Compound & Space group & Case & Functional & Remark & Enthalpy of formation [eV atom⁻¹] & measured \\
\hline
CSe2 & P42/mnm & started as P42/mnm & r2SCAN meta-GGA & doubtful: it includes the strain energy of another functional's geometry & 0.64 & - \\
Ag2SiSeTe2 & Cmc2_1 & - & r2SCAN meta-GGA & - & -0.15 & - \\
Ta4Nb5 & P-3m1 & - & DFT (PBEsol) & - & 0.00 & - \\
La2Hg6SiGe & Amm2 & - & HSE06 hybrid DFT & - & -0.36 & - \\
Ti2PtNi & P2_1/m & - & DFT (PBEsol) & - & -0.69 & - \\
HfZrSnSe6 & P312 & - & vdW-DF-cx & doubtful: it includes the strain energy of another functional's geometry & -1.01 & - \\
In3AlP4 & R-3m & - & HSE06 hybrid DFT & doubtful: it includes the strain energy of another functional's geometry & -0.08 & - \\
Cd3Mg2Se4Te & Imm2 & - & DFT-LDA & - & -0.77 & - \\
GaAlNSb & P3m1 & - & HSE06 hybrid DFT & doubtful: it includes the strain energy of another functional's geometry & 0.06 & - \\
ZrTi6C2N5 & Cm & - & DFT (PBEsol) & - & -1.66 & - \\
Cs3Au2I & C2/m & C2/m configuration & PET-MAD-S 1.6 (machine-learned potential) & - & -0.82 & - \\
Li3NbS2Se2 & Cc & Cc site ordering, fraction of unlike pairs = 53% & r2SCAN meta-GGA & - & -1.26 & - \\
Li4Zn3 & P6/mmm & - & r2SCAN meta-GGA & - & -0.17 & - \\
MoSi2 (moly disilicide) & Cmcm & - & OFR2 & doubtful: it includes the strain energy of another functional's geometry & -0.18 & MoSi2 (I4/mmm): formation enthalpy = -132 kJ/mol \\
BiSe2 (bismuth diselenide) & Ibam & - & r2SCAN meta-GGA & - & -0.11 & - \\
Li2GaMnSe4 & P2/m & FM state & N12 & doubtful: it includes the strain energy of another functional's geometry & -0.63 & - \\
double perovskite Ba2NiMoO6 & Fm-3m & - & DFT (PBEsol) & - & -2.26 & - \\
ZnMn2SnO6 & R3 & FM state & r2SCAN meta-GGA & - & -1.87 & - \\
ScTi2In3 & Cmmm & - & r2SCAN meta-GGA & - & -0.32 & - \\
CO2 & Pnma & started as Pnma & SCAN+rVV10 & - & -1.36 & - \\
NbMo5Ir2 & P-4m2 & - & DFT (PBEsol) & - & -0.16 & - \\
LiSnAs & R-3m & - & TM & doubtful: it includes the strain energy of another functional's geometry & -0.40 & - \\
LaPdSb2 & P4/nmm & - & HSE06 hybrid DFT & - & -1.07 & - \\
Y2N3 & P-3m1 & - & PET-OMat-S (machine-learned potential) & doubtful: it relaxed to a cell whose proportions differ from the given one's by over 8% & -0.61 & - \\
Sc2Zr3Co2 & C2/m & - & N12 & doubtful: it includes the strain energy of another functional's geometry & -0.24 & - \\
Al5P2Sb3 & Imm2 & - & r2SCAN meta-GGA & - & -0.40 & - \\
BeHgZn8Se6Te4 & C2 & - & PET-OMat-S (machine-learned potential) & - & -0.55 & - \\
HfTaNb2S8 & C2/m & - & r2SCAN+D3(BJ) & - & -1.40 & - \\
AgHgInTe3 & Cc & - & DFT (PBEsol) & - & -0.19 & - \\
WMo3VC5 & Amm2 & - & vdW-DF-cx & doubtful: it includes the strain energy of another functional's geometry & -0.25 & - \\
Y2Ni4AlSi3 & P-4m2 & - & WC & doubtful: it includes the strain energy of another functional's geometry & -0.87 & - \\
In3GaPAs3 & Cm & - & PET-OMAD-S (machine-learned potential) & - & -0.22 & - \\